Computed values

When LiLaVO4(100) (#129) (thickness t = 3.8 Å) is calculated with PBE, the work function φ is 2.61 eV. Measurements on HfN (Fm-3m) find a work function of 3.7 eV. We ran revPBE on the (001) surface of rock-salt HfN (Fm-3m) (9.1 Å film) and found that its work function φ is 1.64 eV. We ran RPBE on ordered Ta0.5Nb0.5C(11-20) (#187) (thickness t = 4.5 Å) and found that its work function φ is 3.37 eV. We ran PBE on the (11-20) surface of TiS (P-6m2) (9.8 Å film) and found that its work function φ is 3.63 eV. When a slab model of the (110) surface of Al2Cu (around 12 angstroms thick, outermost aluminum swapped out for indium) is calculated with PBEsol, the work function φ is 4.31 eV. In the lab, Pt2Si (I4/mmm) shows a work function of 5.6 eV. When α-diplatinum silicide(100) (thickness t = 7.9 Å) is calculated with PBEsol, the work function φ is 5.30 eV. When a slab model of the (110) surface of titanium(III) nitride (around 9 angstroms thick, outermost titanium swapped out for tantalum) is calculated with revPBE, the work function φ is 4.03 eV. We ran rev-vdW-DF2 on the (110) surface of Ni3Al4 (C2/m) (7.2 Å film) and found that its work function φ is 4.27 eV.